Calculated properties

| Compound | Symmetry | Case | Theory | Remark | Transition level above valence band (+2/+1) [eV] | Transition level below conduction band (+2/+1) [eV] |
|---|---|---|---|---|---|---|
| Hf2RuPdBi2 | No. 122 | C dopant on a Bi site | hybrid DFT (HSE06) | further charges may be stable | 0.18 | 0.37 |